DFT results

Compound, Symmetry, Theory, Energy width ΔE of the hyperbolic window [eV], Mean interband ε″ (800–2500 nm)
NiGeTe4, P2/m, r2SCAN+rVV10, 0.00, 36
La3PdAu3, Imm2, r2SCAN, 0.00, 39
Sc6Ni2Rh, Immm, r2SCAN, 0.00, 34
SrMg4Au, Pmma, r2SCAN, 0.00, 37
Ca2Mg6Zn3, P-62m, r2SCAN, 0.00, 45
CaRhGe2, Immm, r2SCAN, 0.00, 36
Mg4RhAu, C2/m, r2SCAN, 0.00, 33
PdCuSn2, P2_1/m, r2SCAN, 0.00, 59
Sm2NiGa9Ge2, P4/nmm, r2SCAN, 0.00, 59
NiRh4, Immm, r2SCAN, 0.00, 101
Y2Zn3Ga, Pmm2, r2SCAN, 0.00, 22
Mg6GaSn, P4/mmm, r2SCAN, 0.00, 31
La4Pd3Si, Pmm2, r2SCAN, 0.00, 32
CaRhGa6, P4/mmm, r2SCAN, 0.00, 37
Y3Mg3IrPt2, P-62m, r2SCAN, 0.00, 38
Sr2AgZn7, P-4m2, r2SCAN, 0.00, 37
ScCuZn, P-6m2, r2SCAN, 0.00, 44
In7Ga2Bi2, C2/m, r2SCAN, 0.00, 96
Mg3AuGa, C2/m, r2SCAN, 0.00, 51
Ca5MgCu2, Immm, r2SCAN, 0.00, 37
Sr2Pt2Al, Fdd2, r2SCAN, 0.00, 38
Ta4CoB, P4/mcc, r2SCAN, 0.00, 47
CaMg4Pt2, P4_2/mnm, r2SCAN, 0.00, 33
Li3Pt2Si, I4_1/amd, r2SCAN, 0.00, 41
Ag4Zn8Al, Pmm2, r2SCAN, 0.00, 55
CaSc4Ni5, P4/mmm, r2SCAN, 0.00, 25
Mg6PtGa2, P-62m, r2SCAN, 0.00, 59
La3Ga2Al9, Immm, r2SCAN, 0.00, 57
Ag2GaAl3, P2_1/m, r2SCAN, 0.00, 54
Zr3Cu2Zn9, Immm, r2SCAN, 0.00, 40
LaPtZnAl2, P4/nmm, r2SCAN, 0.00, 38
Ni6Cu5Si, Cmmm, r2SCAN, 0.00, 46